At the r2SCAN level, LiPd6Al in Fm-3m shows a magnetic moment per atom of 0.00 μB per atom.
According to HSE06, CuCdAlTe$_3$ in No. 20 has a magnetic moment per atom of 0.00 μB per atom.
At the r2SCAN level, Ho$_3$Ni$_6$Ga$_2$ in No. 229 (remark: 4f moments left out) shows a magnetic moment per atom of 0.00 μB per atom.
At the r2SCAN level, RhV$_2$Se$_4$ in No. 12 shows a magnetic moment per atom of 0.00 μB per atom.